DFT results

| Crystal | Symmetry | System | Functional | Remark | Result |
|---|---|---|---|---|---|
| ZrS3 | Cmcm | +1% uniaxial strain along [001] | GFN1-xTB (tight binding) | doubtful: it relaxed to a cell whose proportions differ from the given one's by over 8% | atomic volume 19.2 Å^3/atom |
| Zr<sub>4</sub>Pt<sub>4</sub>SnGeSi<sub>2</sub> | Pm, monoclinic | uniaxially strained by -2.4% along [001] | evGW@r²SCAN | - | calculated lowest direct bandgap 1.435 eV |